First-principles data

## the gas-phase reaction PbMe2 → PbMe + Me
PBE0-D3(BJ) results
Pb-L bond length in the reactant (L = leaving ligand, bound through C): 2.278 Å
total Mayer-Wiberg bond order to the leaving ligand: 0.93
compliance-based force constant of the bond that breaks: 157 N/m
atoms-in-molecules (AIM) charge on the leaving ligand in the reactant: -0.39 e
De to unrelaxed fragments: 258 kJ mol⁻¹